Calculated properties

r2SCAN gives WFeSi (Pnma) a N(E$_{F}$) of 0.68 per eV per atom. r2SCAN gives cubic Sc$_{3}$Ni$_{20}$B$_{6}$ (Fm$\bar{3}$m) an average Bader volume of Sc of 9.3 Å^3, an average Bader volume of Ni of 11.0 Å^3 and an average Bader volume of B of 7.5 Å^3. r2SCAN with spin–orbit coupling gives Cu2Au2Se7 (P-1) a r2SCAN+SOC band gap of 0.36 eV. r2SCAN+rVV10 predicts that triclinic C$_{18}$H$_{24}$N$_{2}$O$_{4}$ (P$\bar{1}$) has a CBM effective mass of 3.90 m0. r2SCAN gives cubic Ti$_{7}$TaN$_{8}$ (Fm$\bar{3}$m) a spectral reflectance R(λ) at 450 nm of 41 %, a spectral reflectance R(λ) at 550 nm of 80 %, a spectral reflectance R(λ) at 633 nm of 90 % and a spectral reflectance R(λ) at 650 nm of 91 %. r2SCAN gives rhombohedral Y$_{3}$Ni$_{2}$Ir$_{7}$ (R$\bar{3}$m) a V$_{zz}$(Ni) of -0.68 ×10²¹ V/m², a (V$_{xx}$ − V$_{yy}$)/V$_{zz}$ at the Ni site of 0.00, an unsigned quadrupole coupling constant (QCC) of Ni of 2.66 MHz and a highest zero-field quadrupole resonance frequency of the Ni nuclei of 1.33 MHz. r2SCAN gives hexagonal C₂InNb₄Si (P6̄m2, no. 187) a σ$_{abs}$/V for a small spherical nanoparticle in water at λ = 400–700 nm of 11 μm²/μm³ and a σ$_{abs}$/V for a small spherical nanoparticle in water at λ = 700–1350 nm of 5.4 μm²/μm³. r2SCAN+rVV10 predicts that orthorhombic Y$_{5}$Al$_{2}$Bi$_{2}$ (Cmce) has an Y-4d N(E$_{F}$) per eV per Y atom of 0.51, an Al-3p N(E$_{F}$) per eV per Al atom of 0.093, a Bi-6s N(E$_{F}$) per eV per Bi atom of 0.004 and a Bi-6p N(E$_{F}$) per eV per Bi atom of 0.030. r2SCAN gives tetragonal Ca$_{6}$CuZn (I4/mmm) a V$_{zz}$(Cu) of 0.64 ×10²¹ V/m², a (V$_{xx}$ − V$_{yy}$)/V$_{zz}$ at the Cu site of 0.00, an unsigned quadrupole coupling constant (QCC) of Cu of 3.43 MHz, a highest zero-field quadrupole resonance frequency of the Cu nuclei of 1.71 MHz, a V$_{zz}$(Zn) of -0.18 ×10²¹ V/m² and a (V$_{xx}$ − V$_{yy}$)/V$_{zz}$ at the Zn site of 0.00. r2SCAN predicts that triclinic CuTaO$_{3}$F (P$\bar{1}$) has a stiffness coefficient c$_{45}$ of -15.4 GPa, a stiffness coefficient c$_{46}$ of -0.4 GPa and a stiffness coefficient c$_{56}$ of -1.7 GPa. r2SCAN+U+rVV10 predicts that monoclinic MnSnI$_{4}$ (C2/m) has a m$_{h}$* (DOS) of 0.75 m0, an effective density of states in the valence band at 300 K of 1.6e+19 cm⁻³ and an energy separation to the next valence band of the same spin of 0.33 eV. r2SCAN gives rhombohedral Rb$_{2}$LiRh$_{3}$F$_{12}$ (R$\bar{3}$m) a convex hull distance ΔE$_{hull}$ of 17 meV atom⁻¹, an atomization energy per atom of 3.93 eV per atom and a ρ of 4.40 g/cc. r2SCAN+U gives Mn5V(PO4)6 (P1) a net magnetization of 0.054 T. r2SCAN predicts that monoclinic BiP$_{5}$ (P2$_{1}$/m) has a heat of formation of 0.04 eV per atom. r2SCAN predicts that monoclinic Rb$_{2}$TeO$_{3}$ (C2/m) has an electron density-of-states effective mass of 2.2 m0, a CB effective density of states at 300 K of 7.9e+19 cm⁻³, an energy separation to the next conduction band of 0.56 eV, a hole mass of 6.0 m0, a m$_{h}$* (DOS) of 9.9 m0 and an effective density of states in the valence band at 300 K of 7.8e+20 cm⁻³. r2SCAN predicts that monoclinic Th$_{2}$PuS$_{3}$ (C2/m) has a magnetic moment of 0.00 μ_B/atom. r2SCAN predicts that monoclinic Ca$_{3}$Pt$_{2}$Ga$_{4}$ (C2/m) has a hyperbolic window width of 0.00 eV and an interband ε$_{2}$ averaged over 800–2500 nm of 29. r2SCAN gives tetragonal Ca$_{2}$Ir$_{3}$CuSi$_{4}$ (P$\bar{4}$m2) a Bader partial charge averaged over Ca sites of 1.42 e, a Bader partial charge averaged over Ir sites of -2.12 e, a Bader partial charge averaged over Cu sites of -0.11 e and a Bader partial charge averaged over Si sites of 0.91 e. r2SCAN gives monoclinic Sc$_{3}$Zn$_{2}$Al$_{4}$ (C2/m) (remark: metallic, and in good metals electrons carry most of the heat) a K/μ of 1.21, a speed of longitudinal sound waves of 6.93 km s⁻¹, a shear-wave speed c$_{s}$ of 4.34 km s⁻¹, an average elastic wave velocity v$_{m}$ of 4.78 km s⁻¹, a Debye temp. of 544 K and a minimum lattice thermal conductivity of 1.3 W m-1 K-1. HSE06 gives orthorhombic GaNbO$_{4}$ (Pnc2) a calculated smallest direct gap of 4.80 eV and a calculated energy gap including spin-orbit interaction of 4.67 eV. HSE06 gives trigonal NaNpVCl$_{6}$ (P$\bar{3}$1c) a largest magnitude of the magnetisation integrated over one Np-centred atomic sphere of 3.69 μB and a largest magnitude of the magnetisation integrated over one V-centred atomic sphere of 2.49 μB. r2SCAN+rVV10 gives orthorhombic BaSeS$_{3}$ (Pnma) a cell volume per atom of 26.4 Å3/atom. r2SCAN predicts that hexagonal SrPd$_{6}$Ga$_{4}$ (P$\bar{6}$m2) has an interband ε$_{2}$ averaged over 800–2500 nm of 41. r2SCAN+rVV10 predicts that monoclinic HgIn$_{4}$Te$_{3}$ (P2/c) has a bare plasma frequency ω$_{pl}$ of 2.73 eV, a Fermi velocity v$_{F}$ (rms) of 5.17 ×10⁵ m/s, an electrical resistivity times electron MFP of 36.7 ×10⁻¹⁶ Ω m², a lowest Drude plasma frequency of 2.60 eV, a maximum plasma frequency of 2.88 eV and an electrical resistivity times electron mean free path (ρ·λ) for transport along the best axis of 34.0 ×10⁻¹⁶ Ω m². r2SCAN predicts that tetragonal Nb$_{4}$Ru$_{4}$Ir (I4/mmm) has a N(E$_{F}$) of 0.61 per eV per atom. r2SCAN gives CePd3In2 (Pnma) a heat of formation of -0.77 eV per atom. r2SCAN gives orthorhombic ordered SrGa$_{0.75}$Al$_{0.25}$ (Pmm2) a number of 4s electrons per gallium atom in filled states of 1.4, a centroid of the occupied Ga 4s PDOS (E$_{F}$ = 0) of -5.86 eV, a number of 4p electrons per gallium atom in filled states of 2.9, a centroid of the occupied Ga 4p PDOS (E$_{F}$ = 0) of -1.42 eV, a number of 3p electrons per aluminum atom in filled states of 2.8 and a centroid of the occupied Al 3p PDOS (E$_{F}$ = 0) of -1.40 eV. r2SCAN+U gives monoclinic Cr$_{2}$P$_{5}$O$_{15}$ (P2/c) an electron density-of-states effective mass of 6.0 m0, a CB effective density of states at 300 K of 3.7e+20 cm⁻³, an energy separation to the next conduction band of the same spin of 0.00 eV, a ΔE from CBM to opposite-spin CBM of 2.51 eV, a hole mass of 18 m0 and a m$_{h}$* (DOS) of 8.4 m0. r2SCAN+U+rVV10 gives monoclinic FrTi$_{2}$Cl$_{7}$ (P2$_{1}$/m) a maximum sphere-projected spin moment of 0.79 μB and an energy of the lowest competing magnetic order relative to the lowest altermagnetic order of -5.2 meV per magnetic atom. r2SCAN predicts that tetragonal V$_{3}$WCr$_{2}$ (P4/mmm) has a modulus of rigidity (G) of 68.8 GPa, an elastic modulus (E) of 181 GPa, a lateral contraction ratio ν of 0.31, a ρ of 9.14 g/cc, an incompressibility K of 161 GPa and a universal anisotropic index of 0.86. r2SCAN gives Sc6ZnSn2 (P-62m) a shortest Sc–Zn bond length of 2.75 Å and a shortest Sc–Sn bond length of 2.98 Å. r2SCAN with spin–orbit coupling gives tetragonal La$_{6}$FeBr$_{10}$ (P4$_{1}$) a magnitude of the valence-band spin splitting of 2 meV and a conduction-electron spin splitting of 0.00 meV.